First-principles data

Task: estimate the DFT-PBE result for Ba2SnTiO6 [P4/mmm, no. 123] (+1% uniaxial strain along [100], other dimensions held).
Answer: energy difference ΔE with respect to the unstrained lattice 1.046 meV/atom and uniaxial normal stress (compression negative) 2.341 GPa

Q: What does PET-OMat-S (machine-learned potential) give for an atomically thin sheet of ZrSnSe4 (+2% uniaxial strain in its plane, at right angles to a shortest lattice vector, other dimensions held)?
A: The energy difference ΔE with respect to the unstrained lattice is 2.492 meV/atom and the 2D uniaxial stress σ (positive in tension) is 0.919 N/m.

Task: estimate the PET-MAD-S 1.6+D3(BJ) (machine-learned potential) result for β-SiBr4 (+0.75% uniaxial strain along [001]).
Answer: energy difference ΔE with respect to the unstrained lattice 0.062 meV/atom and uniaxial normal stress (compression negative) 0.077 GPa

Q: What does PET-OMAD-S (machine-learned potential) give for In4AlGaAs4Sb2 [P3m1] (-2.4% uniaxial strain along [1-100])?
A: The energy difference ΔE with respect to the unstrained lattice is 3.593 meV/atom and the uniaxial normal stress (compression negative) is -1.657 GPa.

Task: estimate the DFT-PBEsol result for B1 ZnO (-0.8% biaxial strain in the (001) plane).
Answer: energy difference ΔE with respect to the unstrained lattice 1.014 meV/atom and average in-plane normal stress (+ tensile, − compressive) -1.958 GPa

Task: estimate the SevenNet-0 (machine-learned potential) result for CoNi3Ge2Si2 [P4mm, no. 99] (-1.6% uniaxial strain along [001]).
Answer: energy difference ΔE with respect to the unstrained lattice 2.909 meV/atom and uniaxial normal stress (compression negative) -4.838 GPa

Task: estimate the DFT-PBEsol result for hexagonal GaN (+2.4% uniaxial strain along [1-100]).
Answer: energy difference ΔE with respect to the unstrained lattice 5.681 meV/atom and uniaxial normal stress (compression negative) 6.867 GPa

Task: estimate the SevenNet-0 (machine-learned potential) result for ordered Mg0.5Zn0.5GeO3 [R3, no. 146] (+4.5% biaxial strain in the (0001) plane, other dimensions held).
Answer: energy difference ΔE with respect to the unstrained lattice 53.40 meV/atom and average in-plane normal stress (+ tensile, − compressive) 16.79 GPa

Task: estimate the MACE-MPA-0 (machine-learned potential) result for CdZn6O7 [Imm2, no. 44] (+2.4% biaxial strain in the (010) plane, other dimensions held).
Answer: energy difference ΔE with respect to the unstrained lattice 11.86 meV/atom and average in-plane normal stress (+ tensile, − compressive) 5.820 GPa

Task: estimate the DFT-r2SCAN result for Mg3Pb5S7Se [R3m] (+1.6% biaxial strain in the (0001) plane, other dimensions held).
Answer: energy difference ΔE with respect to the unstrained lattice 4.774 meV/atom and average in-plane normal stress (+ tensile, − compressive) 2.053 GPa

Q: What does WC give for LaPt5 [P6/mmm] (+5.4% shear strain between [1-100] and [11-20])?
A: The energy difference ΔE with respect to the unstrained lattice is 12.01 meV/atom and the shearing stress is 3.904 GPa.

Q: What does MACE-MPA-0 (machine-learned potential) give for Ga5AlP6 [P3m1, no. 156] (+1% uniaxial strain along [1-100])?
A: The energy difference ΔE with respect to the unstrained lattice is 0.720 meV/atom and the uniaxial normal stress (compression negative) is 1.106 GPa.

Task: estimate the PET-MAD-S 1.6 (machine-learned potential) result for Pt4Pd [R-3m] (+1.6% biaxial strain in the (0001) plane, other dimensions held).
Answer: energy difference ΔE with respect to the unstrained lattice 10.18 meV/atom and average in-plane normal stress (+ tensile, − compressive) 6.397 GPa

Q: What does WC give for rhombohedral BaTiO3 (-1.6% biaxial strain in the (10-10) plane)?
A: The energy difference ΔE with respect to the unstrained lattice is 4.795 meV/atom and the average in-plane normal stress (+ tensile, − compressive) is -4.601 GPa.

Task: estimate the DFT-PBEsol result for ordered Sn0.5Ge0.25Si0.25 [P-4m2, no. 115] (+0.5% uniaxial strain along [110]).
Answer: energy difference ΔE with respect to the unstrained lattice 0.107 meV/atom and uniaxial normal stress (compression negative) 0.322 GPa

Task: estimate the DFT-r2SCAN result for an atomically thin sheet of TiSn2S3Se3 (+1% uniaxial strain along a shortest lattice vector, other dimensions held).
Answer: energy difference ΔE with respect to the unstrained lattice 0.702 meV/atom and 2D uniaxial stress σ (positive in tension) 0.646 N/m

Q: What does PET-OMAD-S (machine-learned potential) give for InGa3Al2As6 [P3m1, no. 156] (+1% biaxial strain in the (11-20) plane, other dimensions held)?
A: The energy difference ΔE with respect to the unstrained lattice is 2.175 meV/atom and the average in-plane normal stress (+ tensile, − compressive) is 1.443 GPa.

Q: What does PET-OMAD-S (machine-learned potential) give for ordered Ba0.5Sr0.5HfO3 [P4/mmm, no. 123] (+1.5% biaxial strain in the (110) plane, other dimensions held)?
A: The energy difference ΔE with respect to the unstrained lattice is 7.434 meV/atom and the average in-plane normal stress (+ tensile, − compressive) is 5.460 GPa.

Q: What does PET-MAD-S 1.6 (machine-learned potential) give for WRuO4 [Cmmm, no. 65] (+2% biaxial strain in the (010) plane, other dimensions held)?
A: The energy difference ΔE with respect to the unstrained lattice is 15.59 meV/atom and the average in-plane normal stress (+ tensile, − compressive) is 10.93 GPa.

Q: What does GFN1-xTB (tight binding) give for ordered Ge0.7Si0.3 [R3m, no. 160] (+1.6% biaxial strain in the (10-10) plane)?
A: The energy difference ΔE with respect to the unstrained lattice is 5.017 meV/atom and the average in-plane normal stress (+ tensile, − compressive) is 2.077 GPa.

Task: estimate the GFN1-xTB (tight binding) result for rutile (TiO2) (-1% uniaxial strain along [100]).
Answer: energy difference ΔE with respect to the unstrained lattice 0.403 meV/atom and uniaxial normal stress (compression negative) -1.351 GPa

Task: estimate the MACE-MPA-0 (machine-learned potential) result for alpha-Ga2O3 [R-3c, no. 167] (+1.5% uniaxial strain along [1-100], other dimensions held).
Answer: energy difference ΔE with respect to the unstrained lattice 2.300 meV/atom and uniaxial normal stress (compression negative) 4.840 GPa

Task: estimate the PET-OMAD-S (machine-learned potential) result for ordered Ge0.25Si0.75 [P-6m2, no. 187] (+0.75% biaxial strain in the (11-20) plane).
Answer: energy difference ΔE with respect to the unstrained lattice 1.312 meV/atom and average in-plane normal stress (+ tensile, − compressive) 1.332 GPa

Q: What does PBE+rVV10L give for MoSTe [R3m, no. 160] (+3% biaxial strain in the (0001) plane)?
A: The energy difference ΔE with respect to the unstrained lattice is 21.99 meV/atom and the average in-plane normal stress (+ tensile, − compressive) is 5.316 GPa.